Computed values

Crystal  Method  Remark  Point-defect segregation energy from bulk RuAl (negative if exothermic) [eV]
diffusion of the interstitial O along the Σ9 (221)[1-10] symmetric tilt grain boundary in CsCl-type RuAl  r2SCAN  not checked against measurements  -1.29